When a neutral Hg vacancy in Cd2HgO3 (space group Cm) (30-atom cell) is calculated with r²SCAN, the mean outward shift of the defect site's first shell of neighbours is 0.236 Å and the largest shift of a host atom is 0.262 Å.
We ran EAM (force field) on Au5AgCuPd (space group C2/c, monoclinic) and found that its volume is 16.0 Å³ per atom.
We ran PBEsol on P substituting for N (site 1 of 7) in ZrTi5NbN7 (space group Cm) (1 in 21) and found that its density of states within about 0.4 eV of the Fermi level is 0.420 states/eV per atom.
We ran HSE06 on a Pb dopant on a Ta site (Pb_Ta) (site 2 of 2) in Nb3Ta5C8 (space group P4/mmm, tetragonal) (1 out of 10) and found that its substitution energy is 8.34 eV.
When Zn2MgSr (space group R-3m, rhombohedral) is calculated with LDA (remark: without LO-TO splitting), the highest zone-center phonon is 311 cm⁻¹.
We ran BEEF-vdW on Cd8S3Se5 (space group P3m1, trigonal) and found that its theoretical widest gap near the Fermi level is 0.762 eV and its theoretical gap between filled and empty levels is 0.762 eV.
When the (10-10) face of RhAgRb2Cl6 (space group P-3m1, trigonal) (12.0 Å thick layer) is calculated with LDA, the electron affinity is 3.72 eV.
When B24AuSi7 (space group P1, triclinic) (widely separated impurity pair) is calculated with LDA (remark: doubtful: it includes the strain energy of another functional's geometry), the interaction energy of the pair (negative for attraction) is -0.693 eV.